According to PET-OMAD-S (machine-learned potential), HfTiLi (space group P4/nmm) has a bulk modulus B of 45 GPa.
At the HSE06 level, TiTaNb6 (space group Amm2, orthorhombic) shows a bulk modulus B of 175 GPa.
According to PBEsol, YRh2B2 (space group Fddd, orthorhombic) has a bulk modulus B of 188 GPa.
According to MACE-MPA-0 (machine-learned potential), Nb5W3 (space group R32, rhombohedral) has a bulk modulus B of 204 GPa.
According to PBEsol, ScHfSnN (space group P63mc) has a bulk modulus B of 139 GPa.
According to PET-MAD-S 1.6 (machine-learned potential), BaAuGa3 (space group I4mm, tetragonal) has a bulk modulus B of 60 GPa.
According to PET-OMat-S (machine-learned potential), TlMgAlCl6 (space group P312, trigonal) has a bulk modulus B of 20 GPa.
At the HSE06 level, Fe2Ga2Ge (space group P-3m1) (remark: not the ground state) shows a bulk modulus B of 82 GPa.
According to PBEsol, Co4Ni6CuAg (space group I4/mmm, tetragonal) has a bulk modulus B of 211 GPa.
According to MACE-MPA-0 (machine-learned potential), Ag2P2O7 (space group C2/m, monoclinic) has a bulk modulus B of 44 GPa.
At the PBEsol level, TaAgPd (space group Ama2, orthorhombic) shows a bulk modulus B of 202 GPa.
According to PET-OMat-S (machine-learned potential), Sr2CdPSb (space group Cmc21) has a bulk modulus B of 33 GPa.
According to SevenNet-l3i5+D3(BJ) (machine-learned potential), LaY3O4F4 (space group I4mm, tetragonal) has a bulk modulus B of 120 GPa.
At the PET-OMAD-S (machine-learned potential) level, Ti2CO (space group R3m, rhombohedral) shows a bulk modulus B of 229 GPa.
At the PBEsol level, CuInSe2 (space group P3m1) shows a bulk modulus B of 60 GPa. Measurements on CuInSe2 (chalcopyrite, I-42d) find a bulk modulus of 48 GPa.
According to PET-OMAD-S (machine-learned potential), Ca2CN2Cl2 (space group C2/m, monoclinic) has a bulk modulus B of 53 GPa.
At the vdW-DF3-opt2 level, Mg4TeS3 (space group P-43m) shows a bulk modulus B of 50 GPa.
According to r2SCAN, CuCNSe (space group R3m, rhombohedral) has a bulk modulus B of 45 GPa.
According to MACE-MPA-0 (machine-learned potential), AuIrO2 (space group P63/mmc, hexagonal) has a bulk modulus B of 120 GPa.
At the PBEsol level, LaAgSi (space group I-4m2, tetragonal) shows a bulk modulus B of 85 GPa.
At the PET-OMat-S (machine-learned potential) level, MgTi2Pd3 (space group P4/mmm, tetragonal) shows a bulk modulus B of 121 GPa.
At the PET-OMAD-S (machine-learned potential) level, Hf2NbAlC4 (space group Pmmm, orthorhombic) shows a bulk modulus B of 234 GPa.
At the MACE-MPA-0 (machine-learned potential) level, Hg4SSe3 (space group Cm, monoclinic) shows a bulk modulus B of 41 GPa.
According to PET-MAD-S 1.6 (machine-learned potential), Mg2AgZn2Hg (space group C2/m) has a bulk modulus B of 72 GPa.
According to PBEsol, NaAlSnSe4 (space group I-4, tetragonal) has a bulk modulus B of 18 GPa.
According to PBEsol, MgYRh4 (space group F-43m) has a bulk modulus B of 172 GPa.
At the rVV10 level, TiPtSe3Te (space group P3m1, trigonal) shows a bulk modulus B of 44 GPa.
At the PBEsol level, La4Zn3Ga (space group R-3m, rhombohedral) shows a bulk modulus B of 54 GPa.
According to PET-OMat-S (machine-learned potential), SrAg2GeSi (space group I4mm) has a bulk modulus B of 63 GPa.
At the PET-MAD-S 1.6 (machine-learned potential) level, Na2LiInBr6 (space group R3) shows a bulk modulus B of 13 GPa.
According to PBEsol, Ga3Al3P4Sb2 (space group Pmm2, orthorhombic) has a bulk modulus B of 72 GPa.
At the PET-MAD-S 1.6 (machine-learned potential) level, InScO3 (space group R3c, rhombohedral) shows a bulk modulus B of 176 GPa.